Calculated properties

tetragonal cesium osmium iridium phosphide CsOsIrP2 (I-4m2, No. 119) / DFT (r2SCAN) / zz component of the Cs electric-field-gradient tensor in its principal axis system: -9.66 ×10²¹ V/m² / electric field gradient asymmetry η at the cesium nucleus: 0.00 / unsigned quadrupole coupling constant (QCC) of Cs: 0.801 MHz / maximum cesium nuclear quadrupole resonance (NQR) frequency: 0.172 MHz / zz component of the P electric-field-gradient tensor in its principal axis system: -4.18 ×10²¹ V/m² / electric field gradient asymmetry η at the phosphorus nucleus: 0.76
FeGa2S4 (I-4) / DFT (r2SCAN) / zz component of the Fe electric-field-gradient tensor in its principal axis system: -14.5 ×10²¹ V/m² / electric field gradient asymmetry η at the iron nucleus: 0.29 / zz component of the S electric-field-gradient tensor in its principal axis system: -9.69 ×10²¹ V/m² / electric field gradient asymmetry η at the sulfur nucleus: 0.66 / unsigned quadrupole coupling constant (QCC) of S: 16.3 MHz / maximum sulfur nuclear quadrupole resonance (NQR) frequency: 8.69 MHz
ScNb3(PO4)6 (R3) / DFT (r2SCAN) / zz component of the Sc electric-field-gradient tensor in its principal axis system: 0.77 ×10²¹ V/m² / electric field gradient asymmetry η at the scandium nucleus: 0.00 / unsigned quadrupole coupling constant (QCC) of Sc: 4.12 MHz / maximum scandium nuclear quadrupole resonance (NQR) frequency: 0.882 MHz
tetragonal sodium zirconium molybdenum oxide Na4ZrMo4O16 (I4_1/a, No. 88) / DFT (r2SCAN) / zz component of the Na electric-field-gradient tensor in its principal axis system: 1.25 ×10²¹ V/m² / electric field gradient asymmetry η at the sodium nucleus: 0.48 / unsigned quadrupole coupling constant (QCC) of Na: 3.13 MHz / maximum sodium nuclear quadrupole resonance (NQR) frequency: 1.63 MHz / zz component of the Zr electric-field-gradient tensor in its principal axis system: -4.08 ×10²¹ V/m² / electric field gradient asymmetry η at the zirconium nucleus: 0.00
monoclinic Sr-Ca-Pd compound Sr3CaPd2 (C2/m, No. 12) / r²SCAN+rVV10 / zz component of the Ca electric-field-gradient tensor in its principal axis system: -1.69 ×10²¹ V/m² / electric field gradient asymmetry η at the calcium nucleus: 0.88 / unsigned quadrupole coupling constant (QCC) of Ca: 1.67 MHz / maximum calcium nuclear quadrupole resonance (NQR) frequency: 0.327 MHz
trigonal calcium manganese ruthenium oxide CaMnRuO6 (P312, No. 149) / r²SCAN+U / zz component of the Ca electric-field-gradient tensor in its principal axis system: -1.23 ×10²¹ V/m² / electric field gradient asymmetry η at the calcium nucleus: 0.00 / unsigned quadrupole coupling constant (QCC) of Ca: 1.22 MHz / maximum calcium nuclear quadrupole resonance (NQR) frequency: 0.261 MHz / zz component of the Mn electric-field-gradient tensor in its principal axis system: 0.63 ×10²¹ V/m² / electric field gradient asymmetry η at the manganese nucleus: 0.00
Zr2SiP3 (P-4m2) / DFT (r2SCAN) / zz component of the Zr electric-field-gradient tensor in its principal axis system: -3.00 ×10²¹ V/m² / electric field gradient asymmetry η at the zirconium nucleus: 0.70 / unsigned quadrupole coupling constant (QCC) of Zr: 12.8 MHz / maximum zirconium nuclear quadrupole resonance (NQR) frequency: 3.54 MHz / zz component of the Si electric-field-gradient tensor in its principal axis system: -8.25 ×10²¹ V/m² / electric field gradient asymmetry η at the silicon nucleus: 0.00
Y3Ru (Cmcm) / DFT (r2SCAN) / zz component of the Ru electric-field-gradient tensor in its principal axis system: -5.07 ×10²¹ V/m² / electric field gradient asymmetry η at the ruthenium nucleus: 0.45 / unsigned quadrupole coupling constant (QCC) of Ru: 56.4 MHz / maximum ruthenium nuclear quadrupole resonance (NQR) frequency: 16.3 MHz
cubic lutetium uranium fluoride LuUF6 (Fm-3m, No. 225) / r²SCAN+U / zz component of the Lu electric-field-gradient tensor in its principal axis system: 0.00 ×10²¹ V/m² / zz component of the U electric-field-gradient tensor in its principal axis system: 0.00 ×10²¹ V/m² / zz component of the F electric-field-gradient tensor in its principal axis system: 3.99 ×10²¹ V/m² / electric field gradient asymmetry η at the fluorine nucleus: 0.00
cubic Ho-Fe-Ga compound Ho4FeGa12 (Im-3m, No. 229) / DFT (r2SCAN) / zz component of the Fe electric-field-gradient tensor in its principal axis system: 0.00 ×10²¹ V/m²
tetragonal titanium nickel silicide TiNi15Si4 (P4/mmm, No. 123) / DFT (r2SCAN) / zz component of the Ti electric-field-gradient tensor in its principal axis system: 1.01 ×10²¹ V/m² / electric field gradient asymmetry η at the titanium nucleus: 0.00 / unsigned quadrupole coupling constant (QCC) of Ti: 6.02 MHz / maximum titanium nuclear quadrupole resonance (NQR) frequency: 1.29 MHz
tetragonal calcium ruthenium aluminum silicide CaRuAl4Si2 (P4/mmm, No. 123) / DFT (r2SCAN) / zz component of the Si electric-field-gradient tensor in its principal axis system: 1.46 ×10²¹ V/m² / electric field gradient asymmetry η at the silicon nucleus: 0.00
tetragonal Mg-W-Rh compound MgWRh6 (P4/mmm, No. 123) / DFT (r2SCAN) / zz component of the Mg electric-field-gradient tensor in its principal axis system: 0.20 ×10²¹ V/m² / electric field gradient asymmetry η at the magnesium nucleus: 0.00 / unsigned quadrupole coupling constant (QCC) of Mg: 0.942 MHz / maximum magnesium nuclear quadrupole resonance (NQR) frequency: 0.283 MHz / zz component of the W electric-field-gradient tensor in its principal axis system: -5.37 ×10²¹ V/m² / electric field gradient asymmetry η at the tungsten nucleus: 0.00
tetragonal potassium magnesium tin sulfide K2MgSnS4 (I-4, No. 82) / r²SCAN+rVV10 / zz component of the S electric-field-gradient tensor in its principal axis system: 13.3 ×10²¹ V/m² / electric field gradient asymmetry η at the sulfur nucleus: 0.06 / unsigned quadrupole coupling constant (QCC) of S: 22.3 MHz / maximum sulfur nuclear quadrupole resonance (NQR) frequency: 11.2 MHz
orthorhombic Al3Cu2NiHf2Y (Amm2, No. 38) / DFT (r2SCAN) / zz component of the Y electric-field-gradient tensor in its principal axis system: -4.80 ×10²¹ V/m² / electric field gradient asymmetry η at the yttrium nucleus: 0.86 / zz component of the Hf electric-field-gradient tensor in its principal axis system: -14.3 ×10²¹ V/m² / electric field gradient asymmetry η at the hafnium nucleus: 0.27 / unsigned quadrupole coupling constant (QCC) of Hf: 1162 MHz / maximum hafnium nuclear quadrupole resonance (NQR) frequency: 247 MHz
tetragonal lithium gold oxide LiAuO2 (I4_122, No. 98) / DFT (r2SCAN) / zz component of the Li electric-field-gradient tensor in its principal axis system: 0.38 ×10²¹ V/m² / electric field gradient asymmetry η at the lithium nucleus: 0.05 / unsigned quadrupole coupling constant (QCC) of Li: 0.366 MHz / maximum lithium nuclear quadrupole resonance (NQR) frequency: 0.183 MHz / zz component of the O electric-field-gradient tensor in its principal axis system: -14.5 ×10²¹ V/m² / electric field gradient asymmetry η at the oxygen nucleus: 0.75
tetragonal magnesium zirconium titanium nitride MgZrTi2N (P4/mmm, No. 123) / DFT (r2SCAN) / zz component of the N electric-field-gradient tensor in its principal axis system: 0.59 ×10²¹ V/m² / electric field gradient asymmetry η at the nitrogen nucleus: 0.00 / unsigned quadrupole coupling constant (QCC) of N: 0.291 MHz / maximum nitrogen nuclear quadrupole resonance (NQR) frequency: 0.219 MHz
Ca3NiAl3Ge2 (P-62m) / DFT (r2SCAN) / zz component of the Ge electric-field-gradient tensor in its principal axis system: -14.9 ×10²¹ V/m² / electric field gradient asymmetry η at the germanium nucleus: 0.00 / unsigned quadrupole coupling constant (QCC) of Ge: 70.4 MHz / maximum germanium nuclear quadrupole resonance (NQR) frequency: 11.7 MHz
monoclinic barium praseodymium cobalt oxide Ba2Pr2Co4O11 (P2/m, No. 10) / r²SCAN+U / zz component of the Ba electric-field-gradient tensor in its principal axis system: -6.21 ×10²¹ V/m² / electric field gradient asymmetry η at the barium nucleus: 0.76 / unsigned quadrupole coupling constant (QCC) of Ba: 35.5 MHz / maximum barium nuclear quadrupole resonance (NQR) frequency: 19.4 MHz
hexagonal Ti-Nb-Ni compound TiNbNi6 (P-6m2, No. 187) / DFT (r2SCAN) / zz component of the Ti electric-field-gradient tensor in its principal axis system: -1.96 ×10²¹ V/m² / electric field gradient asymmetry η at the titanium nucleus: 0.00 / unsigned quadrupole coupling constant (QCC) of Ti: 11.7 MHz / maximum titanium nuclear quadrupole resonance (NQR) frequency: 2.51 MHz / zz component of the Nb electric-field-gradient tensor in its principal axis system: -5.79 ×10²¹ V/m² / electric field gradient asymmetry η at the niobium nucleus: 0.00
orthorhombic titanium tantalum vanadium boride TiTa2V2B6 (Cmmm, No. 65) / DFT (r2SCAN) / zz component of the Ti electric-field-gradient tensor in its principal axis system: 1.47 ×10²¹ V/m² / electric field gradient asymmetry η at the titanium nucleus: 0.59 / unsigned quadrupole coupling constant (QCC) of Ti: 8.75 MHz / maximum titanium nuclear quadrupole resonance (NQR) frequency: 1.81 MHz / zz component of the Ta electric-field-gradient tensor in its principal axis system: 6.07 ×10²¹ V/m² / electric field gradient asymmetry η at the tantalum nucleus: 0.01
monoclinic Ba6AsSe2Cl3 (C2/m, No. 12) / r²SCAN+rVV10 / zz component of the As electric-field-gradient tensor in its principal axis system: 2.21 ×10²¹ V/m² / electric field gradient asymmetry η at the arsenic nucleus: 0.03 / unsigned quadrupole coupling constant (QCC) of As: 16.6 MHz / maximum arsenic nuclear quadrupole resonance (NQR) frequency: 8.32 MHz / zz component of the Se electric-field-gradient tensor in its principal axis system: 2.70 ×10²¹ V/m² / electric field gradient asymmetry η at the selenium nucleus: 0.04
tetragonal CuCs2Cl2F4 (I4/mmm, No. 139) / DFT (r2SCAN) / zz component of the Cs electric-field-gradient tensor in its principal axis system: 5.03 ×10²¹ V/m² / electric field gradient asymmetry η at the cesium nucleus: 0.00 / unsigned quadrupole coupling constant (QCC) of Cs: 0.417 MHz / maximum cesium nuclear quadrupole resonance (NQR) frequency: 0.089 MHz / zz component of the Cu electric-field-gradient tensor in its principal axis system: 0.35 ×10²¹ V/m² / electric field gradient asymmetry η at the copper nucleus: 0.00
rhombohedral Mg-Rh-Zn-Ga compound MgRh2Zn2Ga2 (R-3m, No. 166) / DFT (r2SCAN) / zz component of the Mg electric-field-gradient tensor in its principal axis system: 0.67 ×10²¹ V/m² / electric field gradient asymmetry η at the magnesium nucleus: 0.00 / unsigned quadrupole coupling constant (QCC) of Mg: 3.23 MHz / maximum magnesium nuclear quadrupole resonance (NQR) frequency: 0.968 MHz / zz component of the Rh electric-field-gradient tensor in its principal axis system: 1.08 ×10²¹ V/m² / electric field gradient asymmetry η at the rhodium nucleus: 0.01
orthorhombic Ag-In-Ga compound AgIn2Ga2 (Ibam, No. 72) / DFT (r2SCAN) / zz component of the Ga electric-field-gradient tensor in its principal axis system: -1.74 ×10²¹ V/m² / electric field gradient asymmetry η at the gallium nucleus: 0.25 / unsigned quadrupole coupling constant (QCC) of Ga: 7.18 MHz / maximum gallium nuclear quadrupole resonance (NQR) frequency: 3.63 MHz
NaCeSn2Br8 (P2/m) / r²SCAN+U / zz component of the Na electric-field-gradient tensor in its principal axis system: 0.45 ×10²¹ V/m² / electric field gradient asymmetry η at the sodium nucleus: 0.30 / unsigned quadrupole coupling constant (QCC) of Na: 1.14 MHz / maximum sodium nuclear quadrupole resonance (NQR) frequency: 0.578 MHz / zz component of the Sn electric-field-gradient tensor in its principal axis system: -3.48 ×10²¹ V/m² / electric field gradient asymmetry η at the tin nucleus: 0.59
Ca(AsF6)2 (P-4m2) / r²SCAN+rVV10 / zz component of the Ca electric-field-gradient tensor in its principal axis system: -0.69 ×10²¹ V/m² / electric field gradient asymmetry η at the calcium nucleus: 0.00 / unsigned quadrupole coupling constant (QCC) of Ca: 0.685 MHz / maximum calcium nuclear quadrupole resonance (NQR) frequency: 0.147 MHz / zz component of the As electric-field-gradient tensor in its principal axis system: 1.93 ×10²¹ V/m² / electric field gradient asymmetry η at the arsenic nucleus: 0.60
monoclinic Cu-Au-In compound Cu5Au6In (P2/m, No. 10) / DFT (r2SCAN) / zz component of the In electric-field-gradient tensor in its principal axis system: -4.14 ×10²¹ V/m² / electric field gradient asymmetry η at the indium nucleus: 0.82 / unsigned quadrupole coupling constant (QCC) of In: 77.3 MHz / maximum indium nuclear quadrupole resonance (NQR) frequency: 12.2 MHz
monoclinic scandium molybdenum carbide Sc2MoC2 (C2/c, No. 15) / DFT (r2SCAN) / zz component of the Mo electric-field-gradient tensor in its principal axis system: -11.6 ×10²¹ V/m² / electric field gradient asymmetry η at the molybdenum nucleus: 0.41 / unsigned quadrupole coupling constant (QCC) of Mo: 6.19 MHz / maximum molybdenum nuclear quadrupole resonance (NQR) frequency: 1.80 MHz / zz component of the C electric-field-gradient tensor in its principal axis system: 1.10 ×10²¹ V/m² / electric field gradient asymmetry η at the carbon nucleus: 0.77
monoclinic lanthanum magnesium ruthenium oxide La3Mg2RuO9 (P2_1/c, No. 14) / DFT (r2SCAN) / zz component of the Ru electric-field-gradient tensor in its principal axis system: 0.45 ×10²¹ V/m² / electric field gradient asymmetry η at the ruthenium nucleus: 0.72 / unsigned quadrupole coupling constant (QCC) of Ru: 5.06 MHz / maximum ruthenium nuclear quadrupole resonance (NQR) frequency: 1.40 MHz
tetragonal tungsten molybdenum boride WMoB2 (I4_1md, No. 109) / DFT (r2SCAN) / zz component of the W electric-field-gradient tensor in its principal axis system: -2.88 ×10²¹ V/m² / electric field gradient asymmetry η at the tungsten nucleus: 0.74 / zz component of the Mo electric-field-gradient tensor in its principal axis system: -1.38 ×10²¹ V/m² / electric field gradient asymmetry η at the molybdenum nucleus: 0.67 / unsigned quadrupole coupling constant (QCC) of Mo: 0.736 MHz / maximum molybdenum nuclear quadrupole resonance (NQR) frequency: 0.206 MHz
NaLuPo2 (R-3m) / r²SCAN+rVV10 / zz component of the Na electric-field-gradient tensor in its principal axis system: -0.063 ×10²¹ V/m² / electric field gradient asymmetry η at the sodium nucleus: 0.00 / unsigned quadrupole coupling constant (QCC) of Na: 0.157 MHz / maximum sodium nuclear quadrupole resonance (NQR) frequency: 0.079 MHz / zz component of the Lu electric-field-gradient tensor in its principal axis system: -1.26 ×10²¹ V/m² / electric field gradient asymmetry η at the lutetium nucleus: 0.00